DFT results

Al2GaSe3 (C2/m), using the GaAl2Te3 cell parameters by rev-vdW-DF2 => hole effective mass mh* harmonically averaged over directions 0.937 m₀
Ca3Ga3Sn2VO14 (P321) by r²SCAN (remark: doubtful) => hole effective mass mh* harmonically averaged over directions 1.493 m₀
C2H4N2Te2 (P2_1/c) by r²SCAN+D3(BJ) (remark: doubtful) => hole effective mass mh* harmonically averaged over directions 1.046 m₀
Cs2GeCl3Br (I4mm), on the lattice of Cs2SnCl3Br by GGA-PBEsol => hole effective mass mh* harmonically averaged over directions 0.359 m₀